DFT results

AlCoIrTi (F-43m) (on the lattice of HfIrCoAl) was studied in LDA, where its average DOS within approximately ±0.2 eV of the Fermi level equals 0.605 states/eV per atom, its mean magnitude of the group velocity on the Fermi surface equals 2.675 10⁵ m/s and its spin polarization near the Fermi level equals 22.07 %.
Within HSE06, HfAlC2 (P4/mmm) is found to have an average DOS within approximately ±0.2 eV of the Fermi level of 0.508 states/eV per atom, a mean magnitude of the group velocity on the Fermi surface of 4.773 10⁵ m/s, a G_Hill of 101.9 GPa, an E_VRH of 261.4 GPa, a single-crystal elastic constant C11 of 368.1 GPa and a single-crystal elastic constant C12 of 160.3 GPa.
Fe2MnTi3 (P4/mmm) (at 2 GPa) was studied in GGA-PBEsol, where its average DOS within approximately ±0.2 eV of the Fermi level equals 0.600 states/eV per atom, its spin polarization near the Fermi level equals -28.00 % and its maximum local spin moment equals 0.404 μ_B.
V2TiScP2 (I4mm) (on the lattice of ScZrV2P2) was studied in AM05, where its average DOS within approximately ±0.2 eV of the Fermi level equals 0.438 states/eV per atom.
Within HSE06, In2PdPtTi2 (P-6m2) is found to have an average DOS within approximately ±0.2 eV of the Fermi level of 0.471 states/eV per atom.
Within HSE06, Pt3Si2 (P-3m1) is found to have an average DOS within approximately ±0.2 eV of the Fermi level of 0.315 states/eV per atom.
W3NbCN3 (P-6m2) was studied in WC, where its average DOS within approximately ±0.2 eV of the Fermi level equals 0.349 states/eV per atom.
Within r2SCAN+D3(BJ)-ATM, Al2ZnPtSr (I4mm) is found to have an average DOS within approximately ±0.2 eV of the Fermi level of 0.494 states/eV per atom.
Within OFR2, RuTa3 (Pm-3n) is found to have an average DOS within approximately ±0.2 eV of the Fermi level of 0.603 states/eV per atom.
AlB2-type ZrB2 (P6/mmm) (-0.8% uniaxial strain along [1-100]) was studied in r²SCAN, where its average DOS within approximately ±0.2 eV of the Fermi level equals 0.096 states/eV per atom, its strain energy equals 1.123 meV per atom and its σ_uniaxial (tensile > 0) equals -4.463 GPa.
Within LDA, ordered Ca2Pd2Mg0.5Zn0.5 (C2/m) is found to have an average DOS within approximately ±0.2 eV of the Fermi level of 0.404 states/eV per atom.
Mo3WTa (I4mm) was studied in GGA-PBEsol, where its average DOS within approximately ±0.2 eV of the Fermi level equals 0.387 states/eV per atom, its G_Hill equals 130.6 GPa, its E_VRH equals 338.4 GPa, its single-crystal elastic constant C11 equals 495.6 GPa, its single-crystal elastic constant C12 equals 169.2 GPa and its single-crystal elastic constant C13 equals 167.2 GPa.
Within SG4, Ge3S4Se2 (C2/m) is found to have an average DOS within approximately ±0.2 eV of the Fermi level of 0.081 states/eV per atom.
Ga6ScY2 (P6/mmm) was studied in TM (remark: doubtful: it relaxed to a cell whose proportions differ from the given one's by over 8%), where its average DOS within approximately ±0.2 eV of the Fermi level equals 0.436 states/eV per atom.
Within r²SCAN, BaFeRhP2 (I-4m2) is found to have an average DOS within approximately ±0.2 eV of the Fermi level of 0.364 states/eV per atom.
Within HSE06, η-Sn4Au (Ccce) (+1.6% biaxial strain in the (001) plane) is found to have an average DOS within approximately ±0.2 eV of the Fermi level of 0.400 states/eV per atom, a strain energy of 4.258 meV per atom and an average in-plane stress (σxx + σyy)/2 (tensile > 0) of 1.423 GPa.
Au2AgCoIn2 (P-4m2) was studied in r²SCAN (remark: not the ground state), where its average DOS within approximately ±0.2 eV of the Fermi level equals 0.400 states/eV per atom, its spin polarization near the Fermi level equals -11.71 % and its maximum local spin moment equals 2.083 μ_B.
AgNi4 (R-3m) was studied in AM05, where its average DOS within approximately ±0.2 eV of the Fermi level equals 1.525 states/eV per atom, its spin polarization near the Fermi level equals -76.06 % and its maximum local spin moment equals 0.656 μ_B.
CaAgSn3 (I4mm) was studied in HSE06, where its average DOS within approximately ±0.2 eV of the Fermi level equals 0.317 states/eV per atom, its single-crystal elastic constant C11 equals 51.18 GPa, its single-crystal elastic constant C12 equals 59.58 GPa, its single-crystal elastic constant C13 equals 39.81 GPa, its single-crystal elastic constant C33 equals 74.64 GPa and its single-crystal elastic constant C44 equals 3.21 GPa.
Within LDA, WCoN2 (P63mc) (remark: not the ground state) is found to have an average DOS within approximately ±0.2 eV of the Fermi level of 0.664 states/eV per atom, a spin polarization near the Fermi level of -44.17 % and a maximum local spin moment of 0.723 μ_B.
Co3Fe2Mn (P4/mmm) (+2.4% biaxial strain in the (110) plane, other dimensions held) was studied in GGA-PBEsol, where its average DOS within approximately ±0.2 eV of the Fermi level equals 0.429 states/eV per atom, its spin polarization near the Fermi level equals 28.93 %, its maximum local spin moment equals 3.130 μ_B, its strain energy equals 18.50 meV per atom and its average in-plane stress (σxx + σyy)/2 (tensile > 0) equals 10.67 GPa.
Ti3C2N (P-3m1) (+2.4% uniaxial strain along [1-100]) was studied in r²SCAN, where its average DOS within approximately ±0.2 eV of the Fermi level equals 0.225 states/eV per atom, its strain energy equals 8.609 meV per atom and its σ_uniaxial (tensile > 0) equals 11.49 GPa.
NiSrP (P-6m2) was studied in GGA-PBEsol, where its average DOS within approximately ±0.2 eV of the Fermi level equals 0.617 states/eV per atom, its mean magnitude of the group velocity on the Fermi surface equals 4.377 10⁵ m/s, its G_Hill equals 44.65 GPa, its E_VRH equals 114.3 GPa, its single-crystal elastic constant C11 equals 169.2 GPa and its single-crystal elastic constant C12 equals 80.91 GPa.
Pt4Nb (I4/m) was studied in vdW-DF2, where its average DOS within approximately ±0.2 eV of the Fermi level equals 1.114 states/eV per atom.